formula & symmetry & system & theory & remark & result \\
\hline
GaN(10-10) with one NH2 adsorbed at each top-layer Ga site and one H at each top-layer N site & - & Mo atom (bonded to 2 O and 2 Cl, and to 2 N of the surface) of intact adsorbed MoO2Cl2, surface coverage 1.01 nm⁻² & PBEsol ΔSCF on r2SCAN+rVV10 geometries & its lab check passed, but had no case like this; its calibration, in a metal, may not carry over; less sure, as electrons probably drifted into a level that the hole pulls down; functionals disagree widely; less sure for a transition metal in a compound & Mo 3d5/2 binding energy (referenced to the vacuum level of the adsorbate-free surface, calibrated to one measured line) 235.67 eV \\
[WO2(C2HO4)2(C2H2O4)(H2O)] in water & - & octahedral, singlet, ligand bound by 3 carboxyl O, protonated at carboxyl O ×4; ligand, in any protonation state: oxalate & B3LYP-D4/C-PCM with 12 explicit outer waters & - & ⟨r(W–O_carboxyl)⟩ 2.113 Å; average W–O(oxo) bond length 1.723 Å; W–water bond distance (avg.) 2.147 Å; number of hydrogen bonds accepted from the solute by outer-shell water molecules 4; number of hydrogen bonds accepted from outer-sphere water molecules 4 \\
hydroxylated m-HfO2(-111) surface (OH coverage: 2.3 nm⁻² terminal, 2.3 nm⁻² bridging) & - & band of the torsion of OH bonded to Hf (one mode per cell) at the reacting site before the step O-H* + O-MoO2Cl* → (O)2MoO2* + HCl (earlier: MoO2Cl2 binds at O-H and loses Cl as HCl), 1.3 nm² surface cell & r2SCAN+rVV10 & other bonds also changed, which the equation doesn't show & contrib. of named motion to band 72 % \\
lone Zr atom on a substrate-free pristine GaSe single layer & - & - & r2SCAN+rVV10 & not checked against measurements; the atom pulls one of the sheet's from its place & ΔE‡ for passage through the sheet, relative to the landing site 2.18 eV \\
ferroelectric Pca2_1 Hf0.5Zr0.5O2(001) film sandwiched between Au(111) electrodes under short-circuit conditions & - & 8 cation planes thick, ordered alloy, fcc Au strained to fit the film, abrupt single-domain model, polarization counted from cubic fluorite, polarized from bottom to top, with one O moved from the film's outermost layer into the electrode at the top interface, one per 79 Å², neutral cell & RPBE on r2SCAN+rVV10 geometries & the same calculation in r2SCAN+rVV10 missed its lab check; an electrode reconstructed; the defect may be spread over several sites & energy cost of moving the O atom from the film into the electrode 3.71 eV \\
cubic GaAs & - & substitutional Mn impurity at the Ga site, charge 0, spin 2, about C3v symmetry, nucleus: Ga with 4 As at 2.43 to 2.46 Å, 4.04 Å from the atom with the most spin, mean of 6 alike & r2SCAN on HSE06 geometries & the isotropic part lacks core polarization; in a test radical the isotropic part was over 25% off the all-electron value & isotropic hyperfine parameter a(⁶⁹Ga) 20.4 MHz; axial hyperfine coupling constant b of ⁶⁹Ga (with A∥ = a + 2b) 0.90 MHz \\
Al7BN8 & Cm, No. 8 & substitutional Ag impurity at the Al site, ordered compound, not a random alloy, Wyckoff site 4b, 4 × N at d_avg = 1.90 Å & DD-RSH-CAM & - & highest stable charge state 3 e \\
In-Zn-O in the amorphous phase (In:Zn at. ratio 2:1) & - & In atom (bonded to 5 O; 2.73 Å from the defect) at an O vacancy (charge +2; the missing O was bonded to 3 In and 1 Zn; nearest metals In at 2.3 Å, Zn at 2.4 Å, In at 2.7 Å, In at 2.8 Å and In at 3.0 Å) & LAK on r2SCAN geometries & such values missed their lab check, which had only other elements; a learned potential made the glass; includes a lasting rearrangement of the glass & C_Q(¹¹⁵In) -305 MHz \\
zinc-blende GaP & F-43m, No. 216 & P antisite on the Ga site, charge +1, spin 1/2, about C3v symmetry, nucleus: Ga with 4 P at 2.36 to 2.37 Å, 9.86 Å from the atom with the most spin, mean of 3 alike & DD-PBE0 on HSE06 geometries & the isotropic part lacks core polarization & isotropic hyperfine parameter a(⁶⁹Ga) 18.7 MHz; axial hyperfine coupling constant b of ⁶⁹Ga (with A∥ = a + 2b) 0.77 MHz \\
aqueous conversion of [Mn(C2H3O2)(OH)(H2O)4] (distorted octahedral, sextet, ligand bound by 1 carboxyl O) to [Mn(C2H3O2)(OH)(H2O)3] (trigonal bipyramidal, sextet, ligand bound by 1 carboxyl O) & - & balanced by liquid water; ligand, in any protonation state: acetate & ωB97M-V/SMD//B3LYP-D4 with no outer waters & not checked against measurements & standard Gibbs energy change at 25 °C -9.2 kJ/mol \\
a-InGaZnO (In:Ga:Zn = 2:1:2) & - & O atom (bonded to 1 Ga and 3 Zn at 1.88 to 2.06 Å), sample 5, generated by quenching, no defect introduced & r2SCAN with semicore states & such values missed their lab check; a learned potential made the glass; the sign means little, as η is near 1 & ¹⁷O quadrupolar coupling constant C_Q 3.04 MHz \\
polar o-Hf0.75Zr0.25O2 with 12.5% of the cations replaced by Ga and 3.12% of the O sites left vacant as compensation & - & fully relaxed, single Hf21Zr7Ga4O62 SQS & r²SCAN & not checked against measurements; the polar phase is strongly distorted & mean electronic dielectric constant 4.63 \\
baddeleyite (ZrO2) & - & pair made of a substitutional N impurity at the O site and a substitutional N impurity at the O site, energetically preferred configuration in each charge state & DD-r2SCAN & the supercell may bias an open shell's anisotropy; not checked against measurements & lowest principal value of the force dipole tensor at defect charge q = +3, Fermi level at the top of the valence band (positive when it dilates the crystal) -0.7 eV; elastic dipole tensor, middle principal component, q = +3, E_F at VBM, positive if the defect expands the lattice 8.1 eV; largest eigenvalue of the defect force-dipole tensor at charge +3, with the Fermi level at the valence band edge (positive when the defect expands the lattice) 8.5 eV \\
AlP & F-43m, No. 216 & [111] tensile deformation with full transverse and shear relaxation & RPBE & - & σ_true at 1% tensile strain 1.43 GPa; σ_true at 2.5% tensile strain 3.54 GPa; σ_true at 5% tensile strain 6.87 GPa; σ_true at 7.5% tensile strain 9.86 GPa; σ_true at 10% tensile strain 12.4 GPa; σ_true at 12.5% tensile strain 14.2 GPa \\
SiI3N(CH3)2(a) → SiI2N(CH3)2(a) + I(a) on the Si-terminated (110) face of Mo5Si3 & - & - & harmonic transition-state theory on RPBE//rev-vdW-DF2 & no saddle was found on the path; the reactant is unbound in this method, so this means little & base-10 logarithm of the forward reaction rate constant in s⁻¹ at 200 °C 12.9; base-10 logarithm of the forward reaction rate constant in s⁻¹ at 300 °C 13.1; base-10 logarithm of the forward reaction rate constant in s⁻¹ at 400 °C 13.1 \\
substitutional Ga on the Ti site in amorphous TiSi & - & unweighted average over sites & RPBE on r2SCAN geometries & not checked against measurements; a learned potential made the glass; some hops differ from the host atom's; only 2 sites gave a value; sites were chosen for an easy hop of the host's atom & vacancy binding energy, E_b, with a neighbouring Ti vacancy (positive if attractive) -0.31 eV \\
RuO2/o-Hf0.5Zr0.5O2/RuO2 stack in short circuit ((001)-oriented Pca2_1 film, O-terminated (100) electrodes) & - & 8 cation planes thick, ordered alloy, rutile RuO2 strained to fit the film, abrupt single-domain model, polarization counted from cubic fluorite, with 1/2 H added for each outermost cation at its top interface & RPBE on r2SCAN+rVV10 geometries & not checked against measurements; an electrode reconstructed; an energy is sensitive to spin & energy of the up-polarized state relative to the down-polarized state 0.27 J/m2 \\
clean AlN(0001)-2×2 with Al adatoms & - & neutral As atom on N's site, 1.00 nm² cell & r2SCAN+rVV10 & includes a rearrangement of the surface & Hirshfeld charge of the As atom (in the second atomic layer) -0.17 e; Hirshfeld charge of the As atom (in the fourth atomic layer) -0.16 e \\
amorphous SiBCN containing 8 atomic percent hydrogen (modeled as Si28B24N54C8H10) & - & one NO molecule, lowest-energy interstitial site of one cell, centre 2.7 Å from the nearest pristine host atom, shortest contact with the host O···H 2.48 Å & PBE0-D3(BJ) on r2SCAN+rVV10 geometries & not checked against measurements; the glass is a bond-switching model; the search can miss sites where the gas takes an electron or reacts; for the intact gas, which may also react with the glass & binding energy of the dissolved species in the host (free gas as zero, negative if bound) -0.31 eV \\
uncoated beta-Ga2O3(010) & - & ordered monolayer of the phosphonic acid C12H27O3P (R-PO(OH)2 → RPO3H* + H*, R = dodecyl, H* on a surface anion), 4.37 molecules/nm², 3 per cell & rev-vdW-DF2 & not checked against measurements; the uncoated surface has a lower, rebuilt form; protons moved, so the layer isn't quite the equation's product & energy of reaction per attached molecule starting from the unfunctionalised substrate and the gas (negative if downhill) -4.11 eV; reaction energy per unit area relative to the uncoated surface and gas-phase molecules (negative = favorable) -17.9 eV/nm² \\
α-Al2O3 & R-3c, No. 167 & substitutional Tc impurity at the Al site, energetically preferred configuration in each charge state & DD-r2SCAN & the supercell may bias an open shell's anisotropy; not checked against measurements & sensitivity of the defect formation energy to biaxial tensile strain in the (001) plane, charge state -1, electron chemical potential at the VBM -343 meV/%; strain derivative of the defect formation energy under uniaxial tension along [100], charge state -1, Fermi level at the VBM -121 meV/% \\
intermediate of the gas-phase ligand exchange Co(Me-amd)2 + Zn(C2H5)2 → Co(Me-amd)(C2H5) + Zn(Me-amd)(C2H5) & - & quartet, with both the old and the new bonds; Me-amd: N,N'-dimethylacetamidinate & ωB97X-D3(BJ) & - & separation of the zinc and nitrogen atoms between which the reaction forms a bond 2.04 Å; Zn-N Mayer bond order (bond formed by the reaction) 0.55 \\
Si0.5Ge0.5(100)-(2×1):H (one H per dimer atom) & - & etch step (*Ge)2(*SiH)Ge• + Br2(g) → (*Ge)2(*SiH)GeBr + Br(g) (the dangling bond taking Br from Br2), cell area 1.22 nm² & RPBE//r2SCAN+rVV10 & not checked against measurements; one random arrangement of the alloy; other bonds change too; the by-product is still bonded; without the halogen atom's spin-orbit coupling & ΔE (separated reactants → adsorbed products) -1.35 eV \\
Ru2Al3 & I4/mmm, No. 139 & boron trapped by the ruthenium vacancy & r²SCAN & not checked against measurements & log10 of the vacancy-to-host-atom ratio at which half of the boron is trapped at 100 °C -18.6; log10 of the vacancy-to-host-atom ratio at which half of the boron is trapped at 400 °C -10.6; log10 of the vacancy-to-host-atom ratio at which half of the boron is trapped at 800 °C -6.9 \\
amorphous In-Ga-Zn oxide (In:Ga:Zn = 3:2:1) & - & O atom (bonded to 1 In and 2 Ga; 3.14 Å from the defect) at an O vacancy holding one H (charge -1; as H on metal; the missing O was bonded to 1 In, 1 Ga and 1 Zn; nearest metals Zn at 1.9 Å, Ga at 1.9 Å, In at 2.2 Å, Ga at 3.2 Å and In at 3.7 Å) & LAK on r2SCAN geometries & such values missed their lab check; a learned potential made the glass; metals trap two of the electrons, and in HSE06 such forms are almost never as stable as charge +1 & ¹⁷O quadrupolar coupling constant C_Q 4.67 MHz \\
the gas-phase ligand exchange Mo(CH2CHCH2)Cp(CO)2 + TiCl4 → MoCpCl(CO)2 + Ti(CH2CHCH2)Cl3 & - & - & ωB97X-D3(BJ) & - & d(Mo–Cl) of the new bond in the first product 2.31 Å; Mayer bond order of the first product's new molybdenum–chlorine bond 0.99; Hirshfeld charge of Mo in the first product 0.41 e; r_Ti–C (new bond in product 2) 2.15 Å; Ti–C Mayer bond order in the second product (new bond) 1.73; Hirshfeld charge at the Ti center of the second product 0.38 e \\
short-circuited Ni(001)/Hf0.5Zr0.5O2(001)/Ni(001) capacitor with the film in the ferroelectric Pca2_1 phase & - & idealized single-domain stack with sharp interfaces, ordered alloy film of 8 cation planes, its in-plane lattice imposed on cubic close-packed Ni, polarization taken as the change from cubic fluorite & RPBE on r2SCAN+rVV10 geometries & the same calculation in r2SCAN+rVV10 missed its lab check; includes any change in the interface's bonding & Φ_n(P away from electrode) − Φ_n(P toward electrode) -0.45 eV \\
HfSiO4 & I41/amd, No. 141 & pair made of a substitutional N impurity at the O site and a substitutional F impurity at the O site, charge +1, spin 1/2, about Cs symmetry, nucleus: O with 1 Si at 1.63 Å and 2 Hf at 2.10 to 2.32 Å, 2.96 Å from the atom with the most spin, mean of 2 alike & PBEsol on HSE06 geometries & - & ¹⁷O A_iso -3.33 MHz; anisotropic ¹⁷O hyperfine coupling constant b (A∥ = a + 2b) -2.86 MHz; ¹⁷O quadrupole coupling constant -2.66 MHz; spin-up minus spin-down electron count in the atom's Voronoi cell 0.018 electrons \\
In-Ga-O in the amorphous phase (In:Ga at. ratio 2:1) & - & O atom (bonded to 3 In and 1 Ga; 2.73 Å from the defect) at an O vacancy with one H 2.8 Å away (charge -1; as H on metal; the missing O was bonded to 2 In and 2 Ga; the metals nearest to the vacant site are In at 1.8 Å, Ga at 1.9 Å, In at 2.2 Å, Ga at 2.5 Å and Ga at 3.6 Å) & LAK on r2SCAN geometries & such values missed their lab check; a learned potential made the glass; metals trap two of the electrons, and in HSE06 such forms are almost never as stable as charge +1; includes a lasting rearrangement of the glass & ¹⁷O quadrupolar coupling constant C_Q 3.30 MHz \\
In-Ga-O in the amorphous phase (In:Ga at. ratio 1:5) & - & Ga atom (bonded to 5 O at 1.88 to 2.30 Å), sample 4, generated by quenching, no defect introduced & r2SCAN with semicore states & such values missed their lab check; a learned potential made the glass & quadrupole interaction constant C_Q of the ⁷¹Ga nucleus -24.0 MHz \\
a-InGaZnO (In:Ga:Zn = 5:1:3) & - & In atom (bonded to 5 O; 3.00 Å from the defect) at an O vacancy (charge +2; the missing O was bonded to 3 In and 1 Zn; nearest metals Zn at 2.2 Å, In at 2.4 Å, In at 2.5 Å, In at 2.6 Å and In at 3.0 Å) & r²SCAN & such values missed their lab check, which had only other elements; a learned potential made the glass & C_Q(¹¹⁵In) 257 MHz; η_Q 0.23 \\
BN & F-43m & Mg on B's site, charge +1, spin 1, about C3v symmetry, nucleus: N with 3 B at 1.51 to 1.53 Å and 1 Mg at 1.85 Å, with the most spin, mean of 3 alike & HSE06 & probably depends on the cell's size & smallest-magnitude principal value of the ¹⁴N hyperfine tensor -1.91 MHz; ¹⁴N A-tensor eigenvalue of intermediate magnitude -2.55 MHz; largest-magnitude principal component of the nitrogen-14 hyperfine interaction 23.0 MHz; core-polarization contribution to the ¹⁴N isotropic hyperfine coupling constant -8.69 MHz \\